DFT results

When Sr₂Pt₅Zn₅ (Pmmm, no. 47) is calculated with r2SCAN meta-GGA, the mean Sr Bader volume is 18.0 Å^3, the mean Pt Bader volume is 22.2 Å^3 and the mean Zn Bader volume is 14.5 Å^3.
When CoFe(PO₄)₂ (P2₁/m, no. 11) is calculated with r2SCAN+U, the V/N is 11.3 Å³ per atom.
We ran r2SCAN+U on SrNiF₄ (Cmc2₁, no. 36) and found that its bulk modulus B is 77 GPa.
When Y₂Zr₃Sn₄ (P2₁/c, no. 14) is calculated with r2SCAN meta-GGA, the ρ × λ (worst axis) is 40.0 ×10⁻¹⁶ Ω m².
We ran r2SCAN+rVV10 on K3Ce2PaS6 (C2/m) and found that its ρ × λ (worst axis) is 135 ×10⁻¹⁶ Ω m² and its spin polarization of the current is 83 %.
When CaLa₄Mg₅ (P4/mmm, no. 123) is calculated with r2SCAN meta-GGA, the mean Ca Bader volume is 18.3 Å^3, the mean La Bader volume is 33.1 Å^3 and the mean Mg Bader volume is 33.0 Å^3.
When V₅W₃O₂₀ (P1, no. 1) is calculated with r2SCAN+U, the electron effective mass at 8° from the b axis is 14 m₀ and the me* (9° from [100]) is 26 m₀.
When BaBr₄ (P1̄, no. 2) is calculated with r2SCAN+rVV10, the enthalpy of formation is -1.51 eV atom⁻¹.
We ran r2SCAN meta-GGA on BaAcMnO₄ (I4mm, no. 107) and found that its mean Mn spin moment together with the spin it induces in its surroundings is 3.98 Bohr magnetons.
We ran r2SCAN meta-GGA on U2SbO2 (I4/mmm) and found that its mean U Bader volume is 19.8 Å^3, its mean Sb Bader volume is 34.7 Å^3 and its mean O Bader volume is 11.7 Å^3.
When NbSbO₅ (C2/c, no. 15) is calculated with r2SCAN meta-GGA, the band gap pressure coefficient is 37.4 meV/GPa, the calculated change in band gap per unit volumetric strain is -7.48 eV, the calculated logarithmic volume derivative of the minimum direct bandgap is -5.41 eV and the bulk modulus (K) is 200 GPa.
We ran r2SCAN meta-GGA on V₅Si₃ (I4/mcm, no. 140) and found that its imaginary part of the interband dielectric function at 0.5 eV is 82, its imaginary part of the interband dielectric function at 0.75 eV is 55, its imaginary part of the interband dielectric function at 1 eV is 40, its imaginary part of the interband dielectric function at 1.25 eV is 37, its imaginary part of the interband dielectric function at 1.5 eV is 32 and its imaginary part of the interband dielectric function at 2 eV is 23.
We ran r2SCAN meta-GGA on YRhBN (P4/nmm, no. 129) and found that its unscreened intraband plasma energy is 3.44 eV, its smallest principal Drude plasma energy ħω_p is 3.35 eV, its lowest plasmon energy ħω_pl is 16.89 eV, its solar-weighted absorptance of an optically thick sample is 54 %, its daylight transmission at 10 nm thickness is 39 % and its hyperbolic window width is 0.00 eV.
When Y5PtIn2 (Pbam) is calculated with r2SCAN meta-GGA, the electric field gradient Vzz at In is 12.6 ×10²¹ V/m², the asymmetry parameter of the electric field gradient at In is 0.02, the In quadrupolar coupling magnitude is 235 MHz and the maximum indium nuclear quadrupole resonance (NQR) frequency is 39.1 MHz.
We ran r2SCAN meta-GGA on Ag₇In₂Ga₂ (C2/m, no. 12) and found that its N(EF) is 0.30 per eV per atom.
We ran r2SCAN meta-GGA on Ca2Pt5Si3 (Ibam) and found that its mean Ca Bader volume is 12.8 Å^3, its mean Pt Bader volume is 23.9 Å^3 and its mean Si Bader volume is 11.1 Å^3.
When ordered BaMg₁.₅Zn₀.₅Ge₂ (P4̄m2, no. 115) is calculated with r2SCAN meta-GGA, the imaginary part of the interband dielectric function at 0.5 eV is 18, the imaginary part of the interband dielectric function at 0.75 eV is 11, the imaginary part of the interband dielectric function at 1 eV is 6.2, the imaginary part of the interband dielectric function at 1.25 eV is 5.3, the imaginary part of the interband dielectric function at 1.5 eV is 6.3 and the imaginary part of the interband dielectric function at 2 eV is 13.
When the 193Ir Mössbauer parameters of RhIrBi₆ (P1̄, no. 2) is calculated with r2SCAN+rVV10, the δ(Ir) relative to metallic Ir is -0.57 mm/s.
When LaYPtAu (Amm2, no. 38) is calculated with r2SCAN meta-GGA, the bulk modulus B is 89 GPa.
When RbYSiO₄ (P2₁/m, no. 11) is calculated with r2SCAN meta-GGA, the density of states effective mass for electrons is 0.52 m₀, the conduction band effective density of states Nc at 300 K is 9.4e+18 cm^-3, the CB1–CB2 separation is 0.91 eV, the hole eff. mass is 3.9 m₀, the m*_DOS,h is 6.1 m₀ and the valence band effective density of states Nv at 300 K is 3.8e+20 cm^-3.
We ran r2SCAN meta-GGA on La₂Nb₃Si₄ (P2₁/c, no. 14) and found that its imaginary part of the interband dielectric function at 0.5 eV is 47, its imaginary part of the interband dielectric function at 0.75 eV is 41, its imaginary part of the interband dielectric function at 1 eV is 33, its imaginary part of the interband dielectric function at 1.25 eV is 27, its imaginary part of the interband dielectric function at 1.5 eV is 25 and its imaginary part of the interband dielectric function at 2 eV is 19.
We ran r2SCAN meta-GGA on RhSbSe (P213) and found that its electric field gradient Vzz at Se is 7.88 ×10²¹ V/m² and its asymmetry parameter of the electric field gradient at Se is 0.00.
When Na2(HPO3F)2·5H2O (C2/c) is calculated with r2SCAN+rVV10, the elastic constant C44 is 7.8 GPa, the elastic constant C55 is 10.2 GPa, the elastic constant C66 is 16.2 GPa, the elastic constant C15 is -2.5 GPa, the elastic constant C25 is -2.7 GPa and the elastic constant C35 is -1.5 GPa.
When C₇H₄Cl₄FGaO (P2₁/m, no. 11) is calculated with r2SCAN+rVV10, the enthalpy of formation is -0.56 eV atom⁻¹.
When Na₂LaCeF₈ (I4̄m2, no. 119) is calculated with r2SCAN+U shifted to the HSE06 gap, the long-wavelength refractive index is 1.46, the ε∞ is 2.13, the index of refraction at 589 nm is 1.47, the birefringence in the long-wavelength limit is 0.010, the birefringence Δn at 589 nm is 0.011 and the Abbe no. is 100.
We ran r2SCAN meta-GGA on Sr₅Ti₂N₆ (P1̄, no. 2) and found that its 3d orbital population per Ti atom (occupied states) is 2.5, its Ti 3d-band center vs. VBM (occupied states) is -1.91 eV, its 2p orbital population per N atom (occupied states) is 4.5 and its N 2p-band center vs. VBM (occupied states) is -1.42 eV.
We ran r2SCAN+rVV10 on La6SnP2Te3 (C2/m) and found that its Te 5p partial density of states at the Fermi level per eV per Te atom is 0.077.
When TlTe (I4/mcm) is calculated with r2SCAN+rVV10, the ρ × λ (worst axis) is 116 ×10⁻¹⁶ Ω m².
We ran r2SCAN+rVV10 on K2CrS3 (C2/c) and found that its valence band effective density of states Nv at 300 K is 4.3e+20 cm^-3, its ΔE to next VB (same spin) is 0.10 eV and its absolute VBM↑–VBM↓ separation is 0.32 eV.
When SrMg₅Si₃ (Cmcm, no. 63) is calculated with r2SCAN meta-GGA, the 3p orbital population per Si atom (occupied states) is 4.5 and the centroid of the occupied Si 3p PDOS (EF = 0) is -2.22 eV.
We ran r2SCAN meta-GGA on La2NiCu2 (C2/m) and found that its average net Bader charge per La atom is 1.28 e, its average net Bader charge per Ni atom is -0.87 e and its average net Bader charge per Cu atom is -0.85 e.
We ran HSE06 hybrid DFT on Na2BaMg(PO4)2 (P-3m1) and found that its calculated band gap is 6.88 eV.